{"formula": "CuErO8W2", "sg": "No. 13", "xc": "r2SCAN", "O 2p electron count per atom (filled states)": 4.9, "occupied O 2p band centre relative to the VBM [eV]": -5.16}
{"formula": "AlPd2Sn4", "sg": "No. 166", "xc": "r2SCAN", "Pd 4d electron count per atom (filled states)": 9.3, "barycentre of the filled part of the Pd 4d band referenced to the Fermi energy [eV]": -3.90, "Al 3p electron count per atom (filled states)": 2.1, "barycentre of the filled part of the Al 3p band referenced to the Fermi energy [eV]": -4.22, "Sn 5s electron count per atom (filled states)": 1.4, "barycentre of the filled part of the Sn 5s band referenced to the Fermi energy [eV]": -7.26}
{"formula": "C3N2NbTi4", "sg": "No. 166", "xc": "r2SCAN", "Ti 3d electron count per atom (filled states)": 2.5, "barycentre of the filled part of the Ti 3d band referenced to the Fermi energy [eV]": -3.91, "Nb 4d electron count per atom (filled states)": 3.7, "barycentre of the filled part of the Nb 4d band referenced to the Fermi energy [eV]": -4.28, "C 2p electron count per atom (filled states)": 3.3, "barycentre of the filled part of the C 2p band referenced to the Fermi energy [eV]": -4.02}
{"formula": "Cl3Pu", "sg": "No. 148", "xc": "r2SCAN+rVV10", "Pu 6d electron count per atom (filled states)": 1.7, "Pu 5f electron count per atom (filled states)": 5.3, "occupied Pu 5f band centre relative to the VBM [eV]": -0.57, "Cl 3p electron count per atom (filled states)": 5.3, "occupied Cl 3p band centre relative to the VBM [eV]": -3.48}
{"formula": "Mg2Pt2Sc", "sg": "No. 59", "xc": "r2SCAN", "Sc 3d electron count per atom (filled states)": 1.8, "barycentre of the filled part of the Sc 3d band referenced to the Fermi energy [eV]": -2.86, "Pt 5d electron count per atom (filled states)": 9.3, "barycentre of the filled part of the Pt 5d band referenced to the Fermi energy [eV]": -3.58}
{"formula": "NaSbP2S6", "sg": "P21/c", "xc": "r2SCAN", "Sb 5s electron count per atom (filled states)": 1.9, "occupied Sb 5s band centre relative to the VBM [eV]": -7.82, "Sb 5p electron count per atom (filled states)": 2.2, "P 3p electron count per atom (filled states)": 2.9, "S 3p electron count per atom (filled states)": 4.6, "occupied S 3p band centre relative to the VBM [eV]": -2.32}
{"formula": "O7PTe2", "sg": "No. 29", "xc": "r2SCAN", "O 2p electron count per atom (filled states)": 4.9, "occupied O 2p band centre relative to the VBM [eV]": -3.45}
{"formula": "YScAu2Ga2", "sg": "P-3m1", "xc": "r2SCAN", "Y 4d electron count per atom (filled states)": 2.0, "barycentre of the filled part of the Y 4d band referenced to the Fermi energy [eV]": -2.63, "Sc 3d electron count per atom (filled states)": 1.9, "barycentre of the filled part of the Sc 3d band referenced to the Fermi energy [eV]": -2.39, "Au 5d electron count per atom (filled states)": 9.5, "barycentre of the filled part of the Au 5d band referenced to the Fermi energy [eV]": -5.40}
{"formula": "double perovskite Ba2ErNbO6", "xc": "r2SCAN", "O 2p electron count per atom (filled states)": 5.1, "occupied O 2p band centre relative to the VBM [eV]": -1.68}
{"formula": "InMo4O6", "sg": "No. 127", "xc": "r2SCAN+U", "In 5s electron count per atom (filled states)": 1.2, "barycentre of the filled part of the In 5s band referenced to the Fermi energy [eV]": -3.82, "In 5p electron count per atom (filled states)": 1.0, "barycentre of the filled part of the In 5p band referenced to the Fermi energy [eV]": -3.29, "Mo 4d electron count per atom (filled states)": 4.2, "barycentre of the filled part of the Mo 4d band referenced to the Fermi energy [eV]": -3.90}
{"formula": "MnRb6Te4", "sg": "No. 186", "xc": "r2SCAN+rVV10", "Rb 4p electron count per atom (filled states)": 6.0, "occupied Rb 4p band centre relative to the VBM [eV]": -11.29, "Mn 3d electron count per atom (filled states)": 5.4, "occupied Mn 3d band centre relative to the VBM [eV]": -2.59, "Te 5s electron count per atom (filled states)": 1.8, "occupied Te 5s band centre relative to the VBM [eV]": -9.41}
{"formula": "C4H6ClLiN2", "sg": "Pca21", "xc": "r2SCAN+rVV10", "C 2p electron count per atom (filled states)": 2.7, "occupied C 2p band centre relative to the VBM [eV]": -4.87, "N 2p electron count per atom (filled states)": 3.6, "occupied N 2p band centre relative to the VBM [eV]": -3.25, "H 1s electron count per atom (filled states)": 0.6, "occupied H 1s band centre relative to the VBM [eV]": -5.10}